DFT results

At the r2SCAN-D4//ωB97X-D3(BJ) level, the gas-phase dissociation CH2FCN → CH2FC + N (parent molecule: fluoroacetonitrile) (remark: not checked against measurements) shows a bond dissociation energy D_0 of 8.73 eV.